Computed values

[DFT (r2SCAN)] MgGa2SnN4 [Pm], neutral Mg-on-Sn antisite, 32-atom cell: mean radial shift ⟨Δr⟩ of the defect's first neighbours (negative if inward) = -0.001 Å, maximum atomic displacement in the host lattice = 0.084 Å
[DFT (r2SCAN)] Al4 As1 Ga3 P6 [Cm, #8], neutral Ga vacancy (VGa) (site 1 of 3), 28-site supercell: mean radial shift ⟨Δr⟩ of the defect's first neighbours (negative if inward) = 0.002 Å, maximum atomic displacement in the host lattice = 0.054 Å
[DFT (r2SCAN)] Cl1 Cs2 I5 Nb1 [I4mm, #107], neutral I vacancy (VI) (site 2 of 2), 36-site supercell: mean radial shift ⟨Δr⟩ of the defect's first neighbours (negative if inward) = 0.195 Å, maximum atomic displacement in the host lattice = 1.351 Å
[DFT (r2SCAN)] Au1 Ga2 Zr1 [P4/mmm, #123], neutral Ga vacancy (VGa), 32-site supercell: mean radial shift ⟨Δr⟩ of the defect's first neighbours (negative if inward) = -0.057 Å, maximum atomic displacement in the host lattice = 0.143 Å
[DFT (r2SCAN)] Cu1 Mn1 Se3 Sr1 [P21/m, #11], neutral Mn on the Cu site (MnCu), 24-site supercell: mean radial shift ⟨Δr⟩ of the defect's first neighbours (negative if inward) = 0.035 Å, maximum atomic displacement in the host lattice = 0.099 Å
[DFT (r2SCAN)] Hf5IrNi2 [Fmmm], neutral Hf vacancy (15-fold site), 32-atom cell: mean radial shift ⟨Δr⟩ of the defect's first neighbours (negative if inward) = -0.015 Å, maximum atomic displacement in the host lattice = 0.401 Å
[DFT (r2SCAN)] Cs2PdTe2 [Pbam], neutral Te vacancy, 30-atom cell: mean radial shift ⟨Δr⟩ of the defect's first neighbours (negative if inward) = 0.075 Å, maximum atomic displacement in the host lattice = 0.130 Å
[DFT (r2SCAN)] Bi2 Ca1 Mn2 [P-3m1, #164], neutral Bi vacancy (VBi), 30-site supercell: mean radial shift ⟨Δr⟩ of the defect's first neighbours (negative if inward) = -0.308 Å, maximum atomic displacement in the host lattice = 0.555 Å